Sr₃BO₅ in I4/mcm, no. 140 / HSE06 hybrid DFT / sizes of the largest moments within atomic spheres (O) 0.30 μB
SrYCuTe₃ in Cmcm, no. 63 / HSE06 + SOC / undoped Seebeck coefficient (600 K) 11 μV/K / undoped Seebeck coefficient (900 K) -15 μV/K
a-DyO₀.₉₁N₀.₃₉/GaN / r2SCAN with hybrid band edges (remark: a learned potential made the glass; 4f levels left out; this method missed its lab check) / hole barrier -0.404 eV
Mg₃Pd₆Pt in P2₁/m, no. 11 / r2SCAN meta-GGA / field gradient Vzz (Pt) -4.22 ×10²¹ V/m² / field gradient's asymmetry (Pt) 0.43
lutetium niobate in C2/m, no. 12, at 300 K / r2SCAN meta-GGA / frequency below which heat is carried (50%) 75 cm-1 / frequency below which heat is carried (90%) 354 cm-1
Ba₃In₂O₆ in I4/mmm, no. 139, substitutional Cl impurity at the O site, site 4e at 0 0 0.3, in the growth that favours it most / r2SCAN with HSE06 band edges (remark: further charges may be stable) / formation energy with Fermi level in mid gap 0.50 eV
Fe₂Ni₅Pt₂ in C2/m, no. 12 / r2SCAN meta-GGA / field gradient Vzz (Pt) -9.60 ×10²¹ V/m² / field gradient's asymmetry (Pt) 0.59
HgGeS₃ in P1̄, no. 2 / r2SCAN+rVV10 / field gradient Vzz (Hg) -64.6 ×10²¹ V/m² / field gradient's asymmetry (Hg) 0.18 / quadrupole coupling size (Hg) 605 MHz / highest NQR line (Hg) 304 MHz
Ti2RuPdSb2 in I-42d / r2SCAN meta-GGA / hole polaron mass 0.98 m_e
AgCuAl₂Te₄ in I4̄, no. 82, substitutional Mn impurity at the Cu site, in the growth that favours it most / r2SCAN+rVV10 with HSE06 band edges / formation energy with Fermi level in mid gap 0.67 eV
t-lanthanum niobate, antisite La on the Nb sublattice, in the growth that favours it most / r2SCAN with HSE06 band edges (remark: further charges may be stable) / formation energy with Fermi level at valence band top (charge -1) 4.64 eV / formation energy with Fermi level at valence band top (charge -2) 5.99 eV
Rb₃CaCe₃S₈ in R3̄m, no. 166 / r2SCAN+rVV10 / mean Bader charge (Rb) 0.82 e / mean Bader charge (Ca) 1.51 e / mean Bader charge (Ce) 1.97 e / mean Bader charge (S) -1.23 e
TaCoNiPt in Pmmm, no. 47 / r2SCAN meta-GGA (remark: The state that began with all its spins parallel has lost its moments, and lies 11 meV per spin above this order in r2SCAN, which is far less than parallel spins do in the model. So its spins don't follow the model, and none of these values can be relied on) / mean spins by Hirshfeld partitioning (Co) 0.88 μB
CrPd4Au in C2/m / r2SCAN meta-GGA / field gradient's asymmetry (Cr) 0.42 / field gradient Vzz (Au) 7.32 ×10²¹ V/m² / field gradient's asymmetry (Au) 0.40
Hf₂FePd in P4/mmm, no. 123 / r2SCAN + SOC / magnetic anisotropy constant 0.093 MJ/m³ / magnetic anisotropy energy 0.040 meV per magnetic atom
Ni₃Pt₂Ga₂ in C2/m, no. 12 / r2SCAN meta-GGA / field gradient Vzz (Pt) -9.03 ×10²¹ V/m² / field gradient's asymmetry (Pt) 0.93
InAs₁₋ₓSbₓ (x = 0.3125)/In₀.₅Ga₀.₅As₀.₇₅Sb₀.₂₅ (substrate: GaSb(001)) / HSE06 + SOC / electron barrier from the first layer into the second 0.022 eV / hole barrier from the first layer into the second 0.032 eV / calculated first layer's gap 0.097 eV
Ba7Au2In2 in Cmmm / r2SCAN meta-GGA / field gradient Vzz (Au) -12.8 ×10²¹ V/m² / field gradient's asymmetry (Au) 0.46 / quadrupole coupling size (Au) 169 MHz / highest NQR line (Au) 87.4 MHz / field gradient Vzz (In) -7.96 ×10²¹ V/m² / field gradient's asymmetry (In) 0.59
Y₂Au₂Zn in P4/mbm, no. 127 / r2SCAN meta-GGA / field gradient Vzz (Au) 19.2 ×10²¹ V/m² / field gradient's asymmetry (Au) 0.06 / quadrupole coupling size (Au) 254 MHz / highest NQR line (Au) 127 MHz
LaNiAuSi₂ in I4̄m2, no. 119, 197Au nuclear gamma resonance (NGR) spectrum / r2SCAN meta-GGA / quadrupole splitting (Au) -0.41 mm/s / field gradient Vzz (Au) -3.87 ×10²¹ V/m² / field gradient's asymmetry (Au) 0.00
Ba₂Ti₄O₉F₂ in C2/m, no. 12, substitutional Cr impurity at the Ti site, site 4i at 0.17 0 0.23, in the growth that favours it most / r2SCAN with HSE06 band edges (remark: further charges may be stable) / formation energy with Fermi level at valence band top (charge 0) 0.78 eV
tin(II) oxysulfate in P4̄2₁c, no. 114, substitutional Sb impurity at the Sn site, site 8e at 0.01 0.16 0.13, in the growth that favours it most / r2SCAN with HSE06 band edges (remark: further charges may be stable) / formation energy with Fermi level in mid gap 0.30 eV
Co₂PtSn₄ in R3̄m, no. 166 / r2SCAN meta-GGA / field gradient Vzz (Pt) -27.3 ×10²¹ V/m² / field gradient's asymmetry (Pt) 0.08
rubidium-intercalated graphite (RbC₈), mobile electrons / r2SCAN + SOC (remark: The undoped crystal's own electrons and holes change the coefficient by 10 μV/K or more up to 10²⁰ per cm³ at 300 K, up to 10²⁰ at 600 K and up to 10²¹ at 900 K, and the second set's often at heavier doping and lower temperature too. Those values hang on the overlap, and on giving electrons and holes the same relaxation time. r2SCAN can close a real gap. HSE06 gives these bands no gap) / Seebeck coefficient at 300 K (doping 1e+18 per cm³) -7 μV/K / Seebeck coefficient at 300 K (doping 1e+19 per cm³) -7 μV/K